{"formula": "monoclinic ZrO2", "sg": "P21/c", "case": "N on O's site", "xc": "PBE0", "(+4/+5) transition level above the valence band [eV]": 1.22, "(+2/+4) transition level above the valence band [eV]": 1.86, "(-1/+2) transition level above the valence band [eV]": 2.20}
{"formula": "hexagonal W3Te2Se4", "sg": "P-6m2, No. 187", "case": "Nb(W) center, Wyckoff site 2h, x = 1/3, y = 2/3, z = 0.33", "xc": "r²SCAN+rVV10 with HSE06 band edges", "(-1/0) acceptor level above the valence band [eV]": 0.08, "(-1/0) acceptor level below the conduction band [eV]": 1.01}
{"formula": "cubic magnesium monoxide (MgO)", "sg": "Fm-3m, No. 225", "case": "Ti(Mg)–Li(Mg) complex", "xc": "r²SCAN", "(0/+1) donor level above the valence band [eV]": 3.07, "(-1/0) acceptor level above the valence band [eV]": 4.69}
{"formula": "Rb2YScTe4", "sg": "P2/m", "case": "Y vacancy", "xc": "r²SCAN+rVV10 with HSE06 band edges", "remark": "further charges may be stable", "(-2/+1) transition level above the valence band [eV]": 0.67, "(-2/+1) transition level below the conduction band [eV]": 1.10, "(-3/-2) triple acceptor level above the valence band [eV]": 1.02, "(-3/-2) triple acceptor level below the conduction band [eV]": 0.74}
{"formula": "orthorhombic Cu2MgSiSe2S2", "sg": "Fmm2, No. 42", "case": "vanadium dopant on a Mg site", "xc": "HSE06", "(0/+1) donor level above the valence band [eV]": 0.22, "(0/+1) donor level below the conduction band [eV]": 2.19}
{"formula": "trigonal BaSrZn2O2Se2", "sg": "P3m1, No. 156", "case": "V(Se) center, 1a (0, 0, 0.7)", "xc": "HSE06", "(0/+2) transition level above the valence band [eV]": 1.90, "(0/+2) transition level below the conduction band [eV]": 1.23, "(-1/0) acceptor level above the valence band [eV]": 3.09, "(-1/0) acceptor level below the conduction band [eV]": 0.05}
{"formula": "wurtz-stannite Cu2CdSiSe4", "case": "H(i) center", "xc": "r²SCAN with HSE06 band edges", "(-1/+1) transition level above the valence band [eV]": 0.78, "(-1/+1) transition level below the conduction band [eV]": 0.79}
{"formula": "orthorhombic SrCuScS3 (strontium copper scandium sulfide)", "sg": "Cmcm, No. 63", "case": "V(Cu) center", "xc": "r²SCAN with HSE06 band edges", "(-1/0) acceptor level above the valence band [eV]": 0.03, "(-1/0) acceptor level below the conduction band [eV]": 1.86}
{"formula": "velikite (Cu2HgSnS4)", "case": "Hg(Cu) center", "xc": "HSE06", "(0/+1) donor level above the valence band [eV]": 0.69, "(0/+1) donor level below the conduction band [eV]": 0.00}
{"formula": "orthorhombic LiNb6Cl19 (lithium niobium chloride)", "sg": "Pmma, No. 51", "case": "Se(Cl) center, on the 4j site with fractional coordinates 0.15, 0.5, 0.93", "xc": "r²SCAN+rVV10 with HSE06 band edges", "(0/+1) donor level above the valence band [eV]": 0.22, "(0/+1) donor level below the conduction band [eV]": 1.47, "(-1/0) acceptor level above the valence band [eV]": 1.13, "(-1/0) acceptor level below the conduction band [eV]": 0.56}
{"formula": "delta-strontium metasilicate", "case": "Cl(O) center, atomic position 2i: 0.13, 0.6, 0.06", "xc": "r²SCAN with HSE06 band edges", "(-1/+1) transition level above the valence band [eV]": 4.91, "(-1/+1) transition level below the conduction band [eV]": 1.28}
{"formula": "hexagonal barium aluminum borate difluoride (BaAl(BO3)F2)", "sg": "P-62c, No. 190", "case": "V(Al) center", "xc": "r²SCAN with HSE06 band edges", "(-2/-1) double acceptor level above the valence band [eV]": 2.63, "(-2/-1) double acceptor level below the conduction band [eV]": 5.67, "(-3/-2) triple acceptor level above the valence band [eV]": 3.41, "(-3/-2) triple acceptor level below the conduction band [eV]": 4.89}
{"formula": "beta-Si3N4", "sg": "P63/m", "case": "B on Si's site next to P on Si's site", "xc": "r²SCAN", "(0/+1) donor level above the valence band [eV]": -0.14, "(-2/0) transition level above the valence band [eV]": 3.75}
{"formula": "high-temperature barium metasilicate", "case": "N(O) center, 4a (0.18, 0.28, 0.54)", "xc": "HSE06", "(0/+1) donor level above the valence band [eV]": 0.98, "(0/+1) donor level below the conduction band [eV]": 5.41, "(-1/0) acceptor level above the valence band [eV]": 2.25, "(-1/0) acceptor level below the conduction band [eV]": 4.14}
{"formula": "tetragonal Cd4TeSe2S", "sg": "I-42m, No. 121", "case": "Eu(Cd) center", "xc": "r²SCAN+rVV10 with HSE06 band edges", "(0/+1) donor level above the valence band [eV]": 0.26, "(0/+1) donor level below the conduction band [eV]": 1.29}
{"formula": "Cu2HfSe3", "sg": "C2/m", "case": "Nb on Hf's site", "xc": "r²SCAN with HSE06 band edges", "(0/+1) donor level above the valence band [eV]": 0.62, "(0/+1) donor level below the conduction band [eV]": 0.65}